According to r2SCAN+rVV10, the reaction N-AlMe(OiPr)* + NH2 → N-Al(NH2)(OiPr)* + Me (ligand's substitution by a radical; following N-H* + AlMe2(OiPr) → N-AlMe(OiPr)* + CH4; the grafted Al is bonded to one N and one NH2 of the surface) on AlN(10-10) surface with every top-layer Al capped by one NH2 and every top-layer N capped by one H (A = 0.93 nm² per surface cell) has a Bader charge of the reacting Al atom at the transition state of 2.51 e, a Bader charge of the reacting C atom at the transition state of -0.22 e and a Bader charge of the reacting N atom at the transition state of -1.32 e.